{"formula": "PS₅Zr₄", "sg": "C2/m, monoclinic", "xc": "r²SCAN", "zirconium 4d density of states at the Fermi energy per eV per zirconium atom": 0.71, "phosphorus 3p density of states at the Fermi energy per eV per phosphorus atom": 0.047, "sulfur 3p density of states at the Fermi energy per eV per sulfur atom": 0.15}
{"formula": "PdRh₄Ta₃", "sg": "Pmma, orthorhombic", "xc": "r²SCAN", "tantalum 5d density of states at the Fermi energy per eV per tantalum atom": 0.75, "rhodium 4d density of states at the Fermi energy per eV per rhodium atom": 0.56, "palladium 4d density of states at the Fermi energy per eV per palladium atom": 0.42}
{"formula": "NiPtCuGa", "sg": "F-43m", "xc": "r²SCAN", "nickel 3d density of states at the Fermi energy per eV per nickel atom": 0.92, "platinum 5d density of states at the Fermi energy per eV per platinum atom": 0.38, "copper 3d density of states at the Fermi energy per eV per copper atom": 0.12, "gallium 4s density of states at the Fermi energy per eV per gallium atom": 0.048, "gallium 4p density of states at the Fermi energy per eV per gallium atom": 0.37}
{"formula": "Y2Pt3ZnSi4", "sg": "P-4m2", "xc": "r²SCAN", "yttrium 4d density of states at the Fermi energy per eV per yttrium atom": 0.42, "platinum 5d density of states at the Fermi energy per eV per platinum atom": 0.15, "zinc 3d density of states at the Fermi energy per eV per zinc atom": 0.013, "silicon 3p density of states at the Fermi energy per eV per silicon atom": 0.23}
{"formula": "antiperovskite AlCGd₃", "xc": "r²SCAN", "gadolinium 5d density of states at the Fermi energy per eV per gadolinium atom": 0.058, "gadolinium 4f density of states at the Fermi energy per eV per gadolinium atom": 0.005, "aluminum 3p density of states at the Fermi energy per eV per aluminum atom": 0.089, "carbon 2p density of states at the Fermi energy per eV per carbon atom": 0.11}
{"formula": "GaMgZn₃", "sg": "P2₁/m, monoclinic", "xc": "r²SCAN", "zinc 3d density of states at the Fermi energy per eV per zinc atom": 0.006, "gallium 4s density of states at the Fermi energy per eV per gallium atom": 0.052, "gallium 4p density of states at the Fermi energy per eV per gallium atom": 0.24}
{"formula": "ordered Sr₁.₅Ca₁.₅Au₂", "sg": "Amm2, orthorhombic", "xc": "r²SCAN", "strontium 4d density of states at the Fermi energy per eV per strontium atom": 0.69, "calcium 3d density of states at the Fermi energy per eV per calcium atom": 0.63, "gold 5d density of states at the Fermi energy per eV per gold atom": 0.045}
{"formula": "InSrZn", "sg": "C2/m, monoclinic", "xc": "r²SCAN", "strontium 4d density of states at the Fermi energy per eV per strontium atom": 0.60, "zinc 3d density of states at the Fermi energy per eV per zinc atom": 0.008, "indium 5s density of states at the Fermi energy per eV per indium atom": 0.037, "indium 5p density of states at the Fermi energy per eV per indium atom": 0.64}
{"formula": "Mn₂Si₂Yb", "sg": "I4/mmm, tetragonal", "xc": "r²SCAN", "ytterbium 5d density of states at the Fermi energy per eV per ytterbium atom": 0.17, "ytterbium 4f density of states at the Fermi energy per eV per ytterbium atom": 0.73, "manganese 3d density of states at the Fermi energy per eV per manganese atom": 0.67, "silicon 3p density of states at the Fermi energy per eV per silicon atom": 0.17}
{"formula": "Hf₂RhTa", "sg": "P4/mmm, tetragonal", "xc": "r²SCAN", "hafnium 5d density of states at the Fermi energy per eV per hafnium atom": 0.62, "tantalum 5d density of states at the Fermi energy per eV per tantalum atom": 0.81, "rhodium 4d density of states at the Fermi energy per eV per rhodium atom": 0.34}
{"formula": "Ca₃Cl₁₂Tl₅", "sg": "P6̄2m, hexagonal", "xc": "r2SCAN+rVV10", "thallium 6s density of states at the Fermi energy per eV per thallium atom": 0.43, "thallium 6p density of states at the Fermi energy per eV per thallium atom": 0.018, "calcium 3d density of states at the Fermi energy per eV per calcium atom": 0.028, "chlorine 3p density of states at the Fermi energy per eV per chlorine atom": 0.24}
{"formula": "AsCNTi₃", "sg": "P3̄m1, trigonal", "xc": "r²SCAN", "titanium 3d density of states at the Fermi energy per eV per titanium atom": 0.40, "carbon 2p density of states at the Fermi energy per eV per carbon atom": 0.031, "arsenic 4s density of states at the Fermi energy per eV per arsenic atom": 0.006, "arsenic 4p density of states at the Fermi energy per eV per arsenic atom": 0.11, "nitrogen 2p density of states at the Fermi energy per eV per nitrogen atom": 0.040}
{"formula": "Rh2CrSi", "sg": "I4/mmm", "xc": "r²SCAN", "rhodium 4d density of states at the Fermi energy per eV per rhodium atom": 0.35, "chromium 3d density of states at the Fermi energy per eV per chromium atom": 0.65, "silicon 3p density of states at the Fermi energy per eV per silicon atom": 0.11}
{"formula": "Cu₅Hf₂Zn₅", "sg": "Pmmm, orthorhombic", "xc": "r²SCAN", "hafnium 5d density of states at the Fermi energy per eV per hafnium atom": 0.81, "copper 3d density of states at the Fermi energy per eV per copper atom": 0.078, "zinc 3d density of states at the Fermi energy per eV per zinc atom": 0.008}
{"formula": "In₆La₂Sr", "sg": "P6/mmm, hexagonal", "xc": "r²SCAN", "strontium 4d density of states at the Fermi energy per eV per strontium atom": 0.59, "lanthanum 5d density of states at the Fermi energy per eV per lanthanum atom": 0.87, "lanthanum 4f density of states at the Fermi energy per eV per lanthanum atom": 0.11, "indium 5s density of states at the Fermi energy per eV per indium atom": 0.041, "indium 5p density of states at the Fermi energy per eV per indium atom": 0.30}
{"formula": "InIr₄Sb₃Sr₂", "sg": "P4̄m2, tetragonal", "xc": "r²SCAN", "strontium 4d density of states at the Fermi energy per eV per strontium atom": 0.42, "iridium 5d density of states at the Fermi energy per eV per iridium atom": 0.51, "indium 5s density of states at the Fermi energy per eV per indium atom": 0.042, "indium 5p density of states at the Fermi energy per eV per indium atom": 0.41, "antimony 5s density of states at the Fermi energy per eV per antimony atom": 0.024, "antimony 5p density of states at the Fermi energy per eV per antimony atom": 0.34}
{"formula": "SnZn₃", "sg": "P1̄, triclinic", "xc": "r²SCAN", "zinc 3d density of states at the Fermi energy per eV per zinc atom": 0.007, "tin 5s density of states at the Fermi energy per eV per tin atom": 0.043, "tin 5p density of states at the Fermi energy per eV per tin atom": 0.38}
{"formula": "CaNi", "sg": "Pnma, orthorhombic", "xc": "r²SCAN", "calcium 3d density of states at the Fermi energy per eV per calcium atom": 0.18, "nickel 3d density of states at the Fermi energy per eV per nickel atom": 0.35}
{"formula": "IrRu₅", "sg": "P6̄2m, hexagonal", "xc": "r²SCAN", "ruthenium 4d density of states at the Fermi energy per eV per ruthenium atom": 0.70, "iridium 5d density of states at the Fermi energy per eV per iridium atom": 0.56}
{"formula": "MgRhZn4", "sg": "Pmma", "xc": "r²SCAN", "rhodium 4d density of states at the Fermi energy per eV per rhodium atom": 0.39, "zinc 3d density of states at the Fermi energy per eV per zinc atom": 0.007}
{"formula": "Al₂Cu₃Zn₂", "sg": "R3̄m, rhombohedral", "xc": "r²SCAN", "copper 3d density of states at the Fermi energy per eV per copper atom": 0.077, "zinc 3d density of states at the Fermi energy per eV per zinc atom": 0.008, "aluminum 3p density of states at the Fermi energy per eV per aluminum atom": 0.37}
{"formula": "PdZnZr₂", "sg": "I4/mmm, tetragonal", "xc": "r²SCAN", "zirconium 4d density of states at the Fermi energy per eV per zirconium atom": 1.51, "palladium 4d density of states at the Fermi energy per eV per palladium atom": 0.34, "zinc 3d density of states at the Fermi energy per eV per zinc atom": 0.022}
{"formula": "BaIr2Sn4", "sg": "Pnma", "xc": "r²SCAN", "barium 5d density of states at the Fermi energy per eV per barium atom": 0.24, "iridium 5d density of states at the Fermi energy per eV per iridium atom": 0.30, "tin 5s density of states at the Fermi energy per eV per tin atom": 0.037, "tin 5p density of states at the Fermi energy per eV per tin atom": 0.25}
{"formula": "Ca16Mg12Pd", "sg": "Cm", "xc": "r²SCAN", "calcium 3d density of states at the Fermi energy per eV per calcium atom": 0.73, "palladium 4d density of states at the Fermi energy per eV per palladium atom": 0.092}